Within PET-MAD-S 1.6 (machine-learned potential), ZnAlGaSe2STe (space group No. 1) is found to have a lowest optical phonon at the zone centre (negative if imaginary) of 77.99 cm⁻¹.
TiMnRhPb (space group No. 216) was studied in HSE06 (remark: without LO-TO splitting), where its highest zone-center phonon frequency equals 240 cm-1.
Within MS2, AgLiCu2Br4 (space group I222) (on the lattice of KLiCu2Br4) is found to have a calculated band gap of 0.77 eV.
Within OFR2, CaZrSb (space group No. 129) is found to have a density of states within about 0.2 eV of the Fermi level of 0.325 states/eV per atom.
Within PBEsol, Rb2Sn2PSb (space group No. 156) is found to have a lowest optical phonon at the zone centre (negative if imaginary) of 35.24 cm⁻¹.
CdInPSe (space group No. 160) (-3% strain applied along the [0001] axis) was studied in PBEsol, where its volume equals 26.3 Å³/atom.
Within MACE-MPA-0 (machine-learned potential), BaSr2ZrSn2O9 (space group P3m1) is found to have a formation energy of -2.69 eV/atom.
Within PBEsol, SrSn2Te3 (space group No. 164) is found to have a bulk modulus of 43 GPa.
Within mBJ, ScAl2N3 (space group Cmc21) is found to have a calculated smallest direct gap of 3.872 eV.
Within r2SCAN, SnPbGe4S2Te4 (space group No. 8) (+3% (001) biaxial strain) is found to have an energy relative to the unstrained cell of 6.798 meV/atom and a mean in-plane stress, positive in tension of 1.254 GPa.
Within r2SCAN, CaMgGe (space group P4/nmm) is found to have a lattice constant a of 4.400 Å, a lattice constant c of 7.310 Å, a density of 3.215 g/cm³ and a mean distance to the nearest neighbour of 2.881 Å.
SrCuSi (space group P-6m2) was studied in r²SCAN+D3(BJ), where its volume equals 22.2 Å³/atom.
ordered BaSe0.75Te0.25 (space group No. 139) (-0.5% strain applied along the [110] axis) was studied in r2SCAN, where its lowest optical phonon at the zone centre (negative if imaginary) equals 48.94 cm⁻¹, its mean electronic relative permittivity equals 4.914 and its long-wavelength refractive index (mean over directions) equals 2.217.
W3SnS7Se (space group No. 156) was studied in r2SCAN, where its density of states within about 0.4 eV of the Fermi level equals 0.048 states/eV per atom.
Hf2WAu (space group Cmmm) was studied in r²SCAN+D3(BJ), where its calculated band gap equals 0.00 eV.
Al2PAs (space group P-4m2) (at 2 GPa) was studied in PBEsol (remark: doubtful), where its static dielectric constant equals 10.9.
LiIrSe2 (space group No. 164) was studied in PBEsol (remark: doubtful), where its mean electronic relative permittivity equals 16.68 and its long-wavelength refractive index (mean over directions) equals 4.083.
MgZnTiSnO6 (space group R3) was studied in AM05, where its mean electronic relative permittivity equals 4.779, its long-wavelength refractive index (mean over directions) equals 2.186 and its birefringence (extraordinary less ordinary index) equals -0.209.
Cu2IrAg (space group No. 123) was studied in PET-OMAD-S (machine-learned potential), where its formation energy equals 0.18 eV/atom.
Pb2ScNbO6 (space group No. 148) was studied in HSE06+BSE, where its refractive index at 589 nm with excitons equals 2.673.
Within HSE06, Sr2Zn4AlGaGe2 (space group No. 38) is found to have a density of states within about 0.2 eV of the Fermi level of 0.196 states/eV per atom.
Within HSE06, CdSiBr6 (space group No. 148) is found to have a mean electron effective mass of 0.35 m_e.
Cs5AuO2Te (space group No. 123) was studied in optB88-vdW, where its volume equals 39.4 Å³/atom.
Sr2PdGa3 (space group No. 25) was studied in r2SCAN, where its electron-phonon coupling constant λ equals 0.504 and its electrons' mean free path at 300 K equals 5.493 nm.
Within HSE06, ZrTiPt2Cu2In2 (space group No. 115) is found to have a formation energy of -0.67 eV/atom.
Sc8In2AlGa (space group No. 44) was studied in r2SCAN, where its mean distance from Ga to its 11 nearest neighbours equals 3.106 Å.
Within optB88-vdW, Cu2HfBr6 (space group No. 148) is found to have a formation energy of -1.17 eV/atom.
Within BLYP, Zr2PdN (space group R3m) is found to have a density of states within about 0.2 eV of the Fermi level of 0.817 states/eV per atom and a mean Fermi velocity of 2.504 10⁵ m/s.
Within HISS, Ca3SeSiC2 (space group Cmmm) (remark: doubtful: the cell and its end members may not have kept one structure) is found to have an energy of mixing from Ca3SeC3 and Ca3SeSi3 in the Cmmm structure of 342.0 meV/atom.
BaMg3La2 (space group No. 123) was studied in HSE06 (remark: without LO-TO splitting), where its highest zone-center phonon frequency equals 194 cm-1.
Within mBJ, BeHg2ZnS4 (space group No. 156) is found to have a calculated band gap of 1.33 eV.
Within PBEsol, SnHg4Se2Te3 (space group R3m) (remark: without LO-TO splitting) is found to have a highest zone-center phonon frequency of 150 cm-1.